Computed values

CaMg5As4 in P-3m1 was studied in HSE, where its calculated VBM–CBM gap equals 1.64 eV.